Simulation summary

With r2SCAN+rVV10, we obtain for the etch step H2O2(g) → H2O (near the surface, with no covalent bond to it) + O (on the site's own Si and its neighbour Si), with the surface's Si-Si (the named bond) parted (the first reaction of H2O2 near the Si-Si chain bond of (*Si)(*SiH)Si(OH)2; once the site has reacted with 1 H2O) on H-terminated Si(110) (one H per surface Si atom) (in-plane cell area of 1.25 nm²) (remark: its k-points omit Γ, so the gap may be too wide) a highest occupied orbital energy of the initial slab on the absolute vacuum scale of -5.18 eV and a slab LUMO energy vs. vacuum before the reaction step of -3.14 eV.
Calculations on the etch step (*O)Si(OH)3 + H2O(g) + H2O(g) → *OH + H2O(g) + Si(OH)4(g) (H2O breaking the last Si-O back bond, with a second H2O as the proton's relay; once the site has reacted with 2 H2O) on OH-terminated amorphous SiO2 (4.1 OH nm⁻²) (at the silicon atom originally bound to oxygen at 1.62, 1.63, 1.63 and 1.63 Å, with the 1.63 Å bond being cleaved, 1.45 nm² slab model) with r2SCAN+rVV10 (remark: one patch of a glass that a learned potential made; one site of one small amorphous model; the surface is metastable, as it has a lower form) yield a highest occupied orbital energy of the initial slab on the absolute vacuum scale of -7.85 eV, a slab LUMO energy vs. vacuum before the reaction step of -1.60 eV, a top of the slab's occupied states relative to vacuum at the end of the step, with any evolved gas removed of -7.95 eV and a bottom of the slab's unoccupied states relative to vacuum at the end of the step, with any evolved gas removed of -1.70 eV.
Calculations on the etch step (*Si)2SiCl2 + HCl(g) → (*Si)SiCl3 + *SiH (HCl breaking the Si-Si back bond; once the site has reacted with 1 HCl) on Cl/Si0.5Ge0.5(100)-(2×1) at a coverage of one Cl on each dimer atom (silicon atom with starting bonds of 2.06 and 2.07 Å to chlorine and 2.36 and 2.38 Å to silicon, losing the 2.38 Å bond, 1.22 nm² simulation cell) with r2SCAN+rVV10 (remark: includes the strain of a crowded layer; its k-points omit Γ, so the gap may be too wide; one random arrangement of the alloy) yield a highest occupied orbital energy of the initial slab on the absolute vacuum scale of -6.30 eV and a slab LUMO energy vs. vacuum before the reaction step of -4.77 eV.
Calculations on the etch step (*Ge)GeH2F + HF(g) → *GeH + GeH2F2(g) (HF breaking the last Ge-Ge back bond) on H-terminated Ge(111) (one H per surface Ge atom) (in-plane cell area of 1.25 nm²) with r2SCAN+rVV10 (remark: its k-points omit Γ, so the gap may be too wide) yield a highest occupied orbital energy of the initial slab on the absolute vacuum scale of -4.82 eV, a slab LUMO energy vs. vacuum before the reaction step of -3.34 eV and a top of the slab's occupied states relative to vacuum at the end of the step, with any evolved gas removed of -4.69 eV.